Simulation summary

Calculations on LaY3O6 [R3] with GGA-PBEsol yield a volume per atom of 14.9 Å³ per atom. With r²SCAN, we obtain for InAl$_2$P$_3$ [I$\bar{4}$m2] (at 8 GPa) a volumetric strain of -7.797 %. Calculations on AlBN$_2$ [P$\bar{4}$m2] (biaxially strained by -0.75% in the (110) plane) with BLYP yield a ΔE vs. the undeformed cell of 1.432 meV per atom and a mean in-plane stress (negative in compression) of -3.544 GPa. Calculations on LiIrTe$_2$ [P$\bar{3}$m1] (shear strain of +4.5% between the [11$\bar{2}$0] and [1$\bar{1}$00] directions) with BEEF-vdW yield a softest optical mode frequency at q = 0 (negative if unstable) of 133.9 cm-1. With PET-OMat-S (machine-learned potential), we obtain for NiRh$_3$Al$_8$ [Pm$\bar{3}$m] (remark: without LO-TO splitting) a highest phonon wavenumber at q = 0 (without LO–TO splitting) of 332 cm-1. Calculations on Sc2OSeF2 [R-3m] with r2SCAN+rVV10 yield a volume per atom of 13.1 Å³ per atom. With HSE, we obtain for In5Ga2Sb7 [I-4m2] a calculated energy gap of 0.25 eV. With SOGGA, we obtain for VW$_2$C$_2$N [Amm2] a density of states within about 0.2 eV of the Fermi energy of 0.137 states/eV per atom.